First-principles data

We ran hybrid DFT (HSE06) on Ga on Si's site next to Zr on Si's site in α-quartz SiO2 (P3221) (charge 0, spin 1/2, about C1 symmetry, nucleus: Ga with 4 O at 1.75 to 1.93 Å, part of the defect, 1.93 Å from the atom with the most spin) (remark: HSE06, which gave the structure, may spread the hole too far; the isotropic part lacks core polarization) and found that its Fermi contact term for ⁶⁹Ga is -73.3 MHz and its axial hyperfine coupling constant b of ⁶⁹Ga (with A∥ = a + 2b) is -1.20 MHz.